First-principles data

With DFT-PBEsol, we obtain for Pt_3/TiN(111)-Ti (clean surface, Ti-terminated) (lowest form found, unreacted with the surface) (remark: the same calculation in r2SCAN+rVV10 missed its lab check; includes a change of the slab's own moment; the program warned about an electronic state; the slab's magnetism may be an artefact) a mean adsorption energy per atom relative to free atoms (positive = exothermic) of 7.49 eV.

Calculations on Ru substituting for Al at the Σ3 (111)[1$\bar{1}$0] symmetric tilt grain boundary in IrAl with the CsCl structure (one solute atom per 0.62 nm²) with DFT-PBEsol (remark: not checked against measurements; the fracture surfaces are metastable) yield a free-surface minus interface segregation energy per solute atom (Rice-Wang, negative = embrittling), with the solute at its as-cleaved surface site of 1.16 eV.

With RPBE on r2SCAN+rVV10 geometries, we obtain for a shorted capacitor of polar (Pca21) Hf0.5Zr0.5O2 (001) between Mo(110) electrodes (8 cation planes thick, ordered alloy, bcc Mo strained to fit the film, abrupt single-domain model, polarization counted from cubic fluorite, with Ti in place of all the outermost cations at its top interface) (remark: not checked against measurements) a difference in average electron barrier height of the two interfaces (polarization up minus down) of 0.44 eV and an energy difference between polarization states (up minus down) of -0.47 J/m^2.

With HSE06-D3(BJ) on r2SCAN+rVV10 geometries, we obtain for a bilayer of WSSe (S-W-Se from the bottom) on MoSe2 midway between AbA BaB and AbA CbC stacking (sites lettered from the bottom, anions in capitals, strained to a common lattice) (remark: not checked against measurements; sensitive to the layer spacing, which this method didn't relax) a ΔE relative to AbA BaB stacking of 34.02 meV per unit cell.

Calculations on oxygen vacancy (V_O) close to the interface between amorphous HfO$_{2}$ and amorphous InGa$_{3}$Zn$_{2}$O$_{8}$ (0.1 Å into the amorphous HfO2 from interface 2, total charge +2, reaction: H in the O vacancy + H on a nearby anion → the vacancy + H2) with HISS + transition-state theory with a kT/h prefactor (remark: one path at one site in one model; an end point may not be fully relaxed; the reactants have a lower arrangement; not checked against measurements) yield a log10 of the zero-point-energy-corrected forward reaction frequency in Hz (s⁻¹) at 125 °C of 8.5 and a log10 of the zero-point-energy-corrected forward reaction frequency in Hz (s⁻¹) at 400 °C of 10.5.

Calculations on the reaction Mo(s) + H2O2(g) → MoO2(s) + H2(g) with r2SCAN+rVV10//rev-vdW-DF2 (remark: not checked against measurements) yield a reaction energy (electronic) of -5.14 eV, a Δ$_{r}$G at 200 °C, p$_{i}$ = 1 bar for every gas of -4.99 eV, a Δ$_{r}$G at 300 °C, p$_{i}$ = 1 bar for every gas of -4.92 eV and a Δ$_{r}$G at 400 °C, p$_{i}$ = 1 bar for every gas of -4.85 eV.

Calculations on the perfect basal screw dislocation in AlN in P63mc (Burgers vector 1/3⟨11-20⟩, line along ⟨11-20⟩, core structure: shuffle set, in the middle of a six-membered ring, dipole array with cores 15 Å apart) with dielectric-dependent r2SCAN hybrid on r2SCAN geometries (remark: not checked against measurements) yield a line energy of the dislocation, sum of core energy and elastic strain energy of 1.644 eV/Å.

With DFT-HSE06, we obtain for substitutional P in diamond-cubic germanium (at the measured lattice, charge +1, Td symmetry) a mean bond length d_P–Ge from the defect P to its 4 nearest Ge atoms (64-atom host supercell, 1×1×1 k-mesh) of 2.421 Å.

With r2SCAN-D4/SMD//B3LYP-D4 with no outer waters, we obtain for the ligand-exchange equilibrium [MoO$_{2}$(OH)$_{2}$(H$_{2}$O)] + C$_{4}$H$_{6}$O$_{6}$ ⇌ [MoO$_{2}$(C$_{4}$H$_{5}$O$_{6}$)(OH)(H$_{2}$O)] + H$_{2}$O in water (ligand, in any protonation state: L-tartrate) (remark: not checked against measurements, and ωB97M-V/SMD's mean absolute error on binding constants is 8.1 log units) a log10 equilibrium constant (25 °C) of 2.1.

Calculations on planar-constrained hexagonal h-Al$_{0.67}$Sc$_{0.33}$N with 8.33% of the cations replaced by Ga (clamped to the wurtzite phase's (0001) plane at -3% biaxial strain, one quasi-random Al28Sc16Ga4N48 cell) with DFT-r2SCAN (remark: not checked against measurements) yield a lattice constant a of 3.170 Å and a unit-cell parameter c of 4.773 Å.

With r2SCAN-D4//ωB97X-D3(BJ), we obtain for gaseous GaF(OH)2 (name: fluorodihydroxogallium) (remark: not checked against measurements) a vertical ionization potential of 11.46 eV, a first adiabatic ionization energy of 11.23 eV, an electron affinity (vertical) of 0.21 eV, an adiabatic electron affinity of 1.04 eV and a vertical photodetachment energy of the anion of 2.37 eV.

With HSE06 + Boltzmann transport with a constant mean free path, we obtain for orthorhombic B1 Ru1 Ta1 in Pmma (r2SCAN structure, axes b < c < a) (remark: the same calculation in r2SCAN missed its lab check; a component's sign depends on the scattering that is assumed; so anisotropic that a polycrystal's value can lie far from the mean) an ordinary low-field Hall coefficient R$_{H}$ for B ∥ a at 295 K (negative for electrons) of -2.68 ×10⁻¹⁰ m³/C, an initial slope dρ_H/dB of the ordinary Hall resistivity for B ∥ b at 295 K (negative if electron-like) of -2.91 ×10⁻¹⁰ m³/C, an ordinary Hall resistivity per unit field ρ$_{H}$/B at 295 K for weak B along c (negative for electron-like conduction) of -2.44 ×10⁻¹⁰ m³/C and a directionally averaged low-field Hall coefficient R$_{0}$ at T = 295 K of -2.67 ×10⁻¹⁰ m³/C.